First-principles data

Q: What does r2SCAN meta-GGA give for a neutral B interstitial defect in Ca₃Mg₂Ag (C2/m) (36-atom supercell)?
A: The largest displacement magnitude among host-lattice atoms is 0.489 angstrom.

Task: estimate the r2SCAN meta-GGA result for a neutral native Hg interstitial in Hg₃ZnTe₄ (Amm2) (32-atom supercell).
Answer: largest displacement magnitude among host-lattice atoms 0.238 angstrom